Simulation summary

Ge(100)-(2×1), with one H on each dimer atom, etch step (*Ge)2(*GeH)GeF + HF(g) → (*Ge)2GeF2 + *GeH2 (HF breaking the Ge-Ge dimer bond), 1.28 nm² cell by transition-state theory on rev-vdW-DF2//r²SCAN+rVV10 (remark: r2SCAN+rVV10 missed its lab check on barriers) => log10 of the rate constant in s⁻¹ for reaction from the adsorbed state at 25 °C -8.8, log10 of the rate constant in s⁻¹ for reaction from the adsorbed state at 250 °C 0.4, log10 of the rate constant in s⁻¹ for reaction from the adsorbed state at 600 °C 5.4